Simulation summary

formula & space group & system & functional & remark & energy relative to the Amm2 structure [meV/atom] \\
\hline
tetragonal BaTiO3 & #99 & - & r2SCAN & - & 1.57 \\
Pb2ZrTiO6 & R3m & - & r2SCAN & - & -0.19 \\
BaCaZr2O6 & #123 & - & LAK & doubtful: it includes the strain energy of another functional's geometry & 21.49 \\
NaLaZr2O6 & #225 & - & LDA & - & 112.1 \\
Sr2ZrSnO6 & #99 & - & rigid-ion Morse (force field) & doubtful & -0.01 \\
Sr2ZrHfO6 & #38 & relaxed from the Cm phase & PBEsol & - & 0.00 \\